We ran DFT (PBE) on CsAlSi(001) [P4/nmm] and found that its surface energy γ is 0.0 J/m2.

We ran DFT (PBE) on Pd$_{2}$ZnH$_{2}$(105) [I4/mmm] and found that its surface energy γ is 0.8 J/m2.